crystal	space group	functional	remark	lowest optical phonon frequency at Γ (imaginary shown as negative) [cm⁻¹]
La3GaO	P4/mmm	MACE-MPA-0 (machine-learned potential)	doubtful: it relaxed to a cell whose proportions differ from the given one's by over 8%	69.28